First-principles data

hexagonal As1 Au2 Ba2 Sn1 (space group P-6m2, No. 187) was studied in DFT (r2SCAN), where its Sn 5p orbital occupancy per atom equals 3.6, its occupied Sn 5p band centre relative to EF equals -1.75 eV, its As 4s orbital occupancy per atom equals 1.8, its occupied As 4s band centre relative to EF equals -10.65 eV, its As 4p orbital occupancy per atom equals 4.4 and its occupied As 4p band centre relative to EF equals -2.47 eV. orthorhombic Am1 Br1 I1 (space group Pnma, No. 62) was studied in r2SCAN+rVV10, where its Am 6d orbital occupancy per atom equals 1.4, its Am 5f orbital occupancy per atom equals 7.0, its occupied Am 5f band centre relative to the VBM equals -0.20 eV, its I 5p orbital occupancy per atom equals 5.2, its occupied I 5p band centre relative to the VBM equals -3.85 eV and its Br 4p orbital occupancy per atom equals 5.3.